Within r²SCAN, RuCuGa₂ (#123) is found to have an enthalpy of formation of -0.23 eV per atom.

A neutral In vacancy (V_In) in TmNi₄In (#216) (24-atom supercell) was studied in HSE06 (remark: doubtful), where its average DOS within approximately ±0.4 eV of the Fermi level equals 0.454 states/eV per atom and its net spin magnetisation per cell equals 13.19 μB.

NaLiH₂Se₂ (#34) was studied in GGA-PBEsol (remark: doubtful), where its hole effective mass (harmonic mean over directions) equals 0.942 m_e.

Within r2SCAN+D3(BJ), a Mg substitutional on Si (Mg_Si) in barium disilicide (#212) (on 1 of 16 sublattice sites) (remark: doubtful: it includes the strain energy of another functional's geometry) is found to have a substitution energy E_sub of 0.60 eV.

Within HSE06, the (10-10) surface of Ti6ZnAs2 (P-62m) (17.8 Å film) is found to have an average DOS within approximately ±0.2 eV of the Fermi level of 0.594 states/eV per atom.

zinc metagermanate (#62) was studied in r2SCAN+rVV10, where its V/N equals 9.2 Å³/atom.

Within HSE06, a Co substitutional on Fe (Co_Fe) in Rb₃FeO₃ (#12) (on 1 of 6 sublattice sites) is found to have a substitution energy E_sub of 0.95 eV.

CdSc2In (C2/m) was studied in PET-MAD-S 1.6 (machine-learned potential), where its incompressibility equals 66 GPa.

A Be substitutional on In (Be_In) (site 2 of 2) in cubic indium oxide (on 1 of 16 sublattice sites) was studied in r2SCAN+D3(BJ)-ATM, where its net spin magnetisation per cell equals 1 μB and its max. atomic spin moment ms equals 0.315 μB.

Within PBEsol+D3(BJ), Au₄SiGeO₆ (#1) is found to have a conduction-band effective mass of 0.73 m_e.

Within r²SCAN, Sr₃LaNi₈ (#160) is found to have a V/N of 16.5 Å³/atom.

Within r²SCAN, Mo₂Ru₃Ni (#187) is found to have an average DOS within approximately ±0.4 eV of the Fermi level of 1.015 states/eV per atom, a spin polarization around the Fermi energy of -13.27 % and a max. atomic spin moment ms of 0.621 μB.

A Te substitutional on Cd (Te_Cd) in sphalerite-type cadmium selenide (x_Te = 12.5%) was studied in HSEsol, where its calculated maximum gap around the Fermi energy equals 0.452 eV and its calculated highest occupied to lowest unoccupied eigenvalue gap equals 0.452 eV. In experiments on undoped CdSe (zincblende, F-43m), the band gap is 1.7 eV (300 K).

SrRu₂Ge₂ (#139) was studied in PBEsol+DMFT, where its largest long-lived d-shell local moment in the paramagnetic state equals 0.052 μB, its maximum instantaneous local moment of a d shell equals 1.436 μB and its effective mass enhancement equals 1.117.

Nb₄W₃Mo₂(10-10) (#164) (3.9 Å thick film) was studied in r²SCAN, where its mean distance to the closest neighbouring atom equals 2.499 angstrom, its film thickness (nucleus to nucleus) equals 2.464 angstrom and its shortest interatomic distance equals 2.316 angstrom.

Within WC, K₆AsBi(11-20) (#187) (14.9 Å thick film) (remark: doubtful: it includes the strain energy of another functional's geometry) is found to have a surface energy per unit area of 0.32 J/m².

Within r²SCAN, Cl substituting for O (6-fold site) in Na2MgIrO4 (P2/m) (1 in 16) is found to have an average DOS within approximately ±0.4 eV of the Fermi level of 0.289 states/eV per atom, a spin polarization around the Fermi energy of -61.11 %, a net spin magnetisation per cell of 2.996 μB and a max. atomic spin moment ms of 0.503 μB.

A (11-20) thin film of RbMgCrBr₆ (~10 Å thick) was studied in TM, where its valence band maximum below the vacuum level equals 6.48 eV.

Neutral N at an interstitial site (Nᵢ) in TaNb₂Ir (#131) (32-atom supercell) was studied in r²SCAN (remark: doubtful: the cell's symmetry or starting geometry may have kept it from a lower structure), where its maximum host-atom displacement equals 0.129 angstrom.

Within optB88-vdW, Zr substituting for Al in RuAl2 (Fddd) (1 in 16) (remark: doubtful: it includes the strain energy of another functional's geometry) is found to have a substitution energy E_sub of 1.65 eV.

Zn₂In₃(100) (#127) (3.6 Å thick film) was studied in r²SCAN (remark: doubtful), where its WF equals 3.99 eV.

Within r²SCAN, Ta₂MnFe (#123) is found to have a magnetic moment per atom of 0.22 Bohr magnetons per atom.

Within GGA-PBEsol, a Fe substitutional on Co (Fe_Co) in NbIr₂Co (#123) (on 1 of 8 sublattice sites) is found to have an average DOS within approximately ±0.4 eV of the Fermi level of 0.660 states/eV per atom.

V₂CoNi₃ (#5) was studied in MACE-MPA-0 (machine-learned potential), where its G_VRH equals 79.83 GPa, its Hill Young's modulus EH equals 212.5 GPa, its maximum zone-centre phonon frequency ω_max of the modelled cell equals 239.0 cm^-1, its energy of mixing ΔE_mix (reference states: VNi₂ and VCo₂, both in space group Immm) equals 13.74 meV atom⁻¹, its VRH Poisson's ratio equals 0.331 and its polycrystalline P-wave velocity equals 6.237 km/s.